First-principles data

- PdRu5Zr6 (001) surface (space group Immm), film thickness 6.9 Å: r2SCAN meta-GGA average DOS within approximately ±0.2 eV of the Fermi level 0.707 states/eV per atom